Simulation summary

Ca2YTaO6 (space group P21/c); DFT-r2SCAN; modulus of elasticity in shear 83.3 GPa; Young's modulus (Y) 212 GPa; Poisson ratio (ν) 0.27; mass density 5.67 g cm⁻³; K 153 GPa; universal anisotropy index A^U 0.16
orthorhombic YScCu4 (space group #71); DFT-r2SCAN; modulus of elasticity in shear 21.8 GPa; Young's modulus (Y) 60.7 GPa; Poisson ratio (ν) 0.39; mass density 6.37 g cm⁻³; K 89.0 GPa; universal anisotropy index A^U 0.51
monoclinic Y4SbPSe2 (space group #10); r²SCAN+rVV10; modulus of elasticity in shear 50.2 GPa; Young's modulus (Y) 124 GPa; Poisson ratio (ν) 0.24; mass density 5.54 g cm⁻³; K 79.6 GPa; universal anisotropy index A^U 0.93
triclinic Fe2HfSnO6 (space group #1); r²SCAN+U; modulus of elasticity in shear 77.7 GPa; Young's modulus (Y) 205 GPa; Poisson ratio (ν) 0.32; mass density 7.20 g cm⁻³; K 185 GPa; universal anisotropy index A^U 0.14
hexagonal Ta4SnGeC2 (space group #187); DFT-r2SCAN; modulus of elasticity in shear 94.9 GPa; Young's modulus (Y) 246 GPa; Poisson ratio (ν) 0.29; mass density 13.1 g cm⁻³; K 197 GPa; universal anisotropy index A^U 0.76
hexagonal GdPdHg (space group #189); DFT-r2SCAN; modulus of elasticity in shear 26.6 GPa; Young's modulus (Y) 73.0 GPa; Poisson ratio (ν) 0.37; mass density 11.8 g cm⁻³; K 91.9 GPa; universal anisotropy index A^U 0.52
tetragonal Rh4IrPd (space group #123); DFT-r2SCAN; modulus of elasticity in shear 143 GPa; Young's modulus (Y) 365 GPa; Poisson ratio (ν) 0.28; mass density 14 g cm⁻³; K 276 GPa; universal anisotropy index A^U 0.24
orthorhombic BaZn2Al4 (space group #65); DFT-r2SCAN; modulus of elasticity in shear 22.6 GPa; Young's modulus (Y) 59.8 GPa; Poisson ratio (ν) 0.32; mass density 4.37 g cm⁻³; K 54.5 GPa; universal anisotropy index A^U 7.5
tetragonal Ba3Sr9Al4O16F4 (space group #89); DFT-r2SCAN; modulus of elasticity in shear 61.4 GPa; Young's modulus (Y) 153 GPa; Poisson ratio (ν) 0.24; mass density 5.16 g cm⁻³; K 99.1 GPa; universal anisotropy index A^U 0.08
hexagonal LiYbPb (space group #187); DFT-r2SCAN; modulus of elasticity in shear 34.2 GPa; Young's modulus (Y) 79.2 GPa; Poisson ratio (ν) 0.16; mass density 8.69 g cm⁻³; K 38.5 GPa; universal anisotropy index A^U 0.03
tetragonal EuCu4Al8 (space group #139); DFT-r2SCAN; modulus of elasticity in shear 74.9 GPa; Young's modulus (Y) 182 GPa; Poisson ratio (ν) 0.22; mass density 5.23 g cm⁻³; K 107 GPa; universal anisotropy index A^U 0.01
Ag2B2Se3S (space group C2); DFT-r2SCAN; modulus of elasticity in shear 22.1 GPa; Young's modulus (Y) 60.8 GPa; Poisson ratio (ν) 0.37; mass density 5.75 g cm⁻³; K 78.4 GPa; universal anisotropy index A^U 1.3
tetragonal Mg2ZrNi (space group #99); DFT-r2SCAN; modulus of elasticity in shear 34.4 GPa; Young's modulus (Y) 87.2 GPa; Poisson ratio (ν) 0.27; mass density 4.36 g cm⁻³; K 61.3 GPa; universal anisotropy index A^U 1.1
monoclinic Y4PtSe2S (space group #10); DFT-r2SCAN; modulus of elasticity in shear 41.2 GPa; Young's modulus (Y) 105 GPa; Poisson ratio (ν) 0.27; mass density 6.47 g cm⁻³; K 75.2 GPa; universal anisotropy index A^U 0.66
monoclinic YZrPt2 (space group #11); DFT-r2SCAN; modulus of elasticity in shear 34.9 GPa; Young's modulus (Y) 96.4 GPa; Poisson ratio (ν) 0.38; mass density 11.5 g cm⁻³; K 133 GPa; universal anisotropy index A^U 0.91
SrLa3Ag4 (space group P4/mmm); DFT-r2SCAN; modulus of elasticity in shear 18.9 GPa; Young's modulus (Y) 50.2 GPa; Poisson ratio (ν) 0.33; mass density 6.92 g cm⁻³; K 48.7 GPa; universal anisotropy index A^U 0.13
1T-CoTe2; r²SCAN+rVV10; modulus of elasticity in shear 24.7 GPa; Young's modulus (Y) 64.3 GPa; Poisson ratio (ν) 0.30; mass density 7.74 g cm⁻³; K 47.5 GPa; universal anisotropy index A^U 2.0; vs experiment: CoTe2 (marcasite, Pnnm): density 8 g/cm³ (from X-ray cell)
LiBH4·H2O (space group P21/c); r²SCAN+rVV10; modulus of elasticity in shear 5.4 GPa; Young's modulus (Y) 14.4 GPa; Poisson ratio (ν) 0.33; mass density 0.83 g cm⁻³; K 12.9 GPa; universal anisotropy index A^U 1.7
orthorhombic KNa2YSi6O15 (space group #74); DFT-r2SCAN; modulus of elasticity in shear 38.4 GPa; Young's modulus (Y) 96.8 GPa; Poisson ratio (ν) 0.26; mass density 2.84 g cm⁻³; K 64.4 GPa; universal anisotropy index A^U 0.54
BaTi2Nb2O6 (space group P4/mmm); r²SCAN+U; modulus of elasticity in shear 106 GPa; Young's modulus (Y) 270 GPa; Poisson ratio (ν) 0.27; mass density 6.18 g cm⁻³; K 194 GPa; universal anisotropy index A^U 0.24
SmRuGe (space group Pnma); DFT-r2SCAN; modulus of elasticity in shear 51.0 GPa; Young's modulus (Y) 135 GPa; Poisson ratio (ν) 0.32; mass density 9.32 g cm⁻³; K 124 GPa; universal anisotropy index A^U 0.36
orthorhombic NiZrSnS3 (space group #63); r²SCAN+rVV10; modulus of elasticity in shear 28.4 GPa; Young's modulus (Y) 69.2 GPa; Poisson ratio (ν) 0.22; mass density 5.19 g cm⁻³; K 32.7 GPa; universal anisotropy index A^U 3.1
tetragonal Sr2Rh4AgSb3 (space group #115); DFT-r2SCAN; modulus of elasticity in shear 26.9 GPa; Young's modulus (Y) 74.4 GPa; Poisson ratio (ν) 0.38; mass density 8.17 g cm⁻³; K 102 GPa; universal anisotropy index A^U 0.94
CuZnV2O7 (space group C2); DFT-r2SCAN; modulus of elasticity in shear 32.0 GPa; Young's modulus (Y) 82.7 GPa; Poisson ratio (ν) 0.29; mass density 3.92 g cm⁻³; K 57.2 GPa; universal anisotropy index A^U 1.6
monoclinic ZnNi2O3(O2) (space group #12); r²SCAN+U; modulus of elasticity in shear 23.6 GPa; Young's modulus (Y) 60.5 GPa; Poisson ratio (ν) 0.28; mass density 4.22 g cm⁻³; K 18.2 GPa; universal anisotropy index A^U 14
orthorhombic Sr2YCu2NiO7 (space group #46); r²SCAN+U; modulus of elasticity in shear 62.1 GPa; Young's modulus (Y) 161 GPa; Poisson ratio (ν) 0.29; mass density 5.61 g cm⁻³; K 128 GPa; universal anisotropy index A^U 0.24
La2RuAl3 (space group P63/mmc); DFT-r2SCAN; modulus of elasticity in shear 47.8 GPa; Young's modulus (Y) 120 GPa; Poisson ratio (ν) 0.26; mass density 6.02 g cm⁻³; K 81.0 GPa; universal anisotropy index A^U 0.29
orthorhombic Ca3Ag2Ga9 (space group #71); DFT-r2SCAN; modulus of elasticity in shear 44.0 GPa; Young's modulus (Y) 108 GPa; Poisson ratio (ν) 0.23; mass density 5.94 g cm⁻³; K 66.1 GPa; universal anisotropy index A^U 0.21
orthorhombic SrAgZn2Al (space group #44); DFT-r2SCAN; modulus of elasticity in shear 24.2 GPa; Young's modulus (Y) 63.9 GPa; Poisson ratio (ν) 0.32; mass density 5.56 g cm⁻³; K 58.7 GPa; universal anisotropy index A^U 0.79
Ba5Au2O8 (space group I4/mmm); DFT-r2SCAN; modulus of elasticity in shear 34.3 GPa; Young's modulus (Y) 91.3 GPa; Poisson ratio (ν) 0.33; mass density 7.63 g cm⁻³; K 88.9 GPa; universal anisotropy index A^U 2.0
Hf6AuBi2 (space group P-62m); DFT-r2SCAN; modulus of elasticity in shear 54.8 GPa; Young's modulus (Y) 143 GPa; Poisson ratio (ν) 0.31; mass density 14 g cm⁻³; K 121 GPa; universal anisotropy index A^U 0.28
trigonal La2YP3 (space group #164); r²SCAN+rVV10; modulus of elasticity in shear 52.5 GPa; Young's modulus (Y) 130 GPa; Poisson ratio (ν) 0.24; mass density 4.90 g cm⁻³; K 82.0 GPa; universal anisotropy index A^U 0.58